Simulation summary

Crystal & Space group & System & Theory & Net moment [μB/atom] \\
\hline
CoAu & P4/nmm & - & AM05 & 0.83 \\
Zn$_{3}$Pt$_{6}$CoNi$_{2}$ & C2/m & same cell size and shape as Mg$_{3}$Pt$_{6}$CoNi$_{2}$ & AM05 & 0.32 \\